With r²SCAN+U+rVV10, we obtain for GeNiO₆Te (P3̄1c, no. 163) a crystal elongation from the Wulff construction of 1, an equilibrium crystal shape (ECS) flatness of 1.6, an average surface energy γ_avg of the Wulff particle of 1.38 J m-2 and a 5 nm particle formation energy of -1.321 eV atom⁻¹. Calculations on O₃₆WY₁₇Zr₆ (P1, no. 1) with r2SCAN meta-GGA yield a mean atomic volume of 14 Å3/atom. With optB86b-vdW, we obtain for BiNi₂Te₂ (P6₃/mmc, no. 194) a ΔE_f of -0.2 eV atom⁻¹. With r²SCAN+rVV10, we obtain for CaMgGeO4 (Pnma) a B_0 of 108 GPa. Calculations on vacancy-ordered double perovskite caesium hafnium iodide with r2SCAN meta-GGA yield a total magnetic moment per atom of 0.0 μB per atom. Calculations on the (130) surface of V3Si (P42/n) with r2SCAN meta-GGA yield a γ_surf of 2.4 J m-2. Calculations on K₂NiP₂ (Cmcm, no. 63) with HSE06 hybrid DFT yield a theoretical E_g^dir of 1.86 eV. With r²SCAN+rVV10, we obtain for the (0001) tetradymite-type Bi₂Se₂Te surface an ionization potential of 5.8 eV. Calculations on FeNi₄Pt₄ (I4/mmm, no. 139) with r2SCAN meta-GGA yield a total magnetic moment per atom of 0.9 μB per atom. With r2SCAN meta-GGA, we obtain for the (001) Ba₃In₂O₅Te surface (P4/mmm, no. 123) (remark: may be polar) a γ_surf of 1.1 J m-2. Calculations on Ge₂Li₂Pt (I4₁/amd, no. 141) with r2SCAN meta-GGA yield a mean atomic volume of 16 Å3/atom. With r2SCAN meta-GGA, we obtain for the (310) CoFe₃ surface (P4/mmm, no. 123) a γ_surf of 2.8 J m-2. With r2SCAN meta-GGA, we obtain for B₂₄HgTi₁₁ (R3̄m, no. 166) a mean atomic volume of 9 Å3/atom. Calculations on Cd5TeS4 (I-4m2) with r²SCAN+rVV10 yield a total magnetic moment per atom of 0.0 μB per atom. With r2SCAN meta-GGA, we obtain for CsS₈V₄ (C2, no. 5) a maximum atomic magnetic moment μ_max of 1.33 Bohr magnetons and a spontaneous magnetization of 0.00 T. With rev-vdW-DF2, we obtain for AsLaSe₄ (P1̄, no. 2) a ΔE_f of -0.8 eV atom⁻¹. Calculations on C₂InZr₃ MAX phase (face: (0 0 1)) with r²SCAN, with faces that a learned potential relaxed and DFT didn't yield an E_f (5 nm NP, from slabs relaxed by MLIP, not DFT) of -0.613 eV atom⁻¹. With the study of doping limits (r²SCAN, against HSE06's band edges), we obtain for Ga₄Sb₂SnTe (I4̄2m, no. 121) an n-type doping limit (E_CBM − E_F) of 0.37 eV and an E_F − E_V at the p-type doping limit of 0.10 eV. Calculations on Ge₃P₁₆PbSi₄Zn₈ (I4̄, no. 82) with r²SCANh yield a theoretical E_g of 1.7 eV. Calculations on the (213) Ag₂CuPTe₄ surface (I4̄, no. 82) with r²SCAN+rVV10 yield a γ_surf of 0.4 J m-2. Calculations on Cu₂Ti (Cmcm, no. 63) with r2SCAN meta-GGA yield a maximum atomic magnetic moment μ_max of 0.58 Bohr magnetons, a spontaneous magnetization of 0.00 T, an absolute value of the spin polarization at E_F of 0.00 % and an energy of the lowest non-ferromagnetic order relative to the ferromagnetic state of -12 meV per magnetic atom. Calculations on tetragonal scheelite BiVO4 (I41/a) with r2SCAN meta-GGA yield a B_0 of 138 GPa. When BiVO4 (C2/c) is measured, the bulk modulus is 150 GPa. With r2SCAN meta-GGA, we obtain for NiAl2 (I4/mmm) a density ρ of 4.19 g/cm³, a decomposition energy ΔE_d (compound minus competing phases) of 59 meV per atom, an atomization energy per atom of 4.42 eV atom⁻¹ and a D(E_F) of 0.37 per eV per atom. With r2SCAN meta-GGA, we obtain for MgV2O6 (Pnma) a B_0 of 109 GPa.